compound, symmetry, system, method, formation energy [eV/atom]
Ta2ReIr3Zn2, Pn-3m, no spin, r2SCAN meta-GGA, -0.46
SnGeSi₄, No. 166, -, r2SCAN meta-GGA, 0.10
Cs₂Rh₂CuZnAs₂S₂, No. 115, -, r2SCAN meta-GGA, -0.82
MgHfH₄, No. 186, -, r2SCAN meta-GGA, -0.42